r2SCAN run on cubic Co1 Cu1 P1 (F4̄3m, #216) finished: lowest optical phonon frequency at Γ (imaginary shown as negative) = 218.7 1/cm
HSEsol run on tetragonal Co2 Ir1 Nb1 (P4/mmm, #123), -1.6% biaxial strain in the (110) plane finished: lowest optical phonon frequency at Γ (imaginary shown as negative) = 170.8 1/cm
PBEsol run on BaRuTe (P-6m2) finished: lowest optical phonon frequency at Γ (imaginary shown as negative) = 66.95 1/cm
SevenNet-l3i5 (machine-learned potential) run on rhombohedral Au1 Cd1 Ni1 Sr1 (R3m, #160), +1.5% biaxial strain in the (11-20) plane finished: lowest optical phonon frequency at Γ (imaginary shown as negative) = 68.65 1/cm
r2SCAN run on tetragonal Co1 Fe1 Ta4 (I422, #97), +4.5% shear strain between [110] and [001] finished: lowest optical phonon frequency at Γ (imaginary shown as negative) = 86.32 1/cm
MACE-MPA-0 (machine-learned potential) run on monoclinic Ga1 In1 S2 Se1 (Cm, #8), +1.5% biaxial strain in the (001) plane finished: lowest optical phonon frequency at Γ (imaginary shown as negative) = 26.71 1/cm
PET-OMat-S (machine-learned potential) run on hexagonal Cu2 La1 Ni3 (P6/mmm, #191), +1.2% biaxial strain in the (0001) plane finished: lowest optical phonon frequency at Γ (imaginary shown as negative) = 51.63 1/cm
MACE-MPA-0+D3(BJ) (machine-learned potential) run on triclinic Al1 Cl7 Se1 (P1, #1), at 4 GPa finished: lowest optical phonon frequency at Γ (imaginary shown as negative) = 59.77 1/cm